First-principles data

crystal & space group & method & heat of formation [eV atom⁻¹] & experiment \\
\hline
OsSe2 & Pa-3 & r²SCAN & -0.3 & formation enthalpy = -120.1 kJ/mol (cubic, 298 K) \\